We ran r2SCAN+rVV10 on Na2UGeSe4 (P2/m) and found that its mean atomic volume is 25.0 Å^3/atom.
When tetragonal MgMo₂Ir₃ (P4/mmm) is calculated with r2SCAN, the mean atomic volume is 14.8 Å^3/atom.
When monoclinic La₆Pt₃C (P2₁/c) is calculated with r2SCAN, the mean atomic volume is 28.1 Å^3/atom.
When monoclinic Ca₂CmNbO₆ (Pc) is calculated with r2SCAN, the mean atomic volume is 13.3 Å^3/atom.
We ran r2SCAN on orthorhombic Ba₂Si₃ (Cmcm) and found that its mean atomic volume is 27.5 Å^3/atom.
When orthorhombic K₂Cd₃Te₄ (Pnma) is calculated with r2SCAN+rVV10, the mean atomic volume is 34.6 Å^3/atom.
We ran r2SCAN on hexagonal Nb₄AuC₂Se (P6̄m2) and found that its mean atomic volume is 14.9 Å^3/atom.
When orthorhombic LaIrSn (Pnma) is calculated with r2SCAN, the mean atomic volume is 23.3 Å^3/atom.
When rhombohedral EuCu₃Se₃ (R3̄) is calculated with r2SCAN, the mean atomic volume is 20.7 Å^3/atom.
We ran r2SCAN+rVV10 on trigonal CsTlThCl₆ (P3̄1c) and found that its mean atomic volume is 35.5 Å^3/atom.
When orthorhombic YSc₂Sb (Cmcm) is calculated with r2SCAN+rVV10, the mean atomic volume is 25.4 Å^3/atom.
We ran r2SCAN+rVV10 on orthorhombic Sr₃PtSb₂ (Pnma) and found that its mean atomic volume is 31.4 Å^3/atom.
We ran r2SCAN on hexagonal RhNb₃S₆ (P6₃22) and found that its mean atomic volume is 17.5 Å^3/atom.
We ran r2SCAN on triclinic MgIn₃Ga (P1̄) and found that its mean atomic volume is 23.4 Å^3/atom.
We ran r2SCAN+rVV10 on Rb3PmTb2Te6 (C2/m) and found that its mean atomic volume is 37.4 Å^3/atom.
When AuS2Br2 (P-1) is calculated with r2SCAN+rVV10, the mean atomic volume is 27.5 Å^3/atom.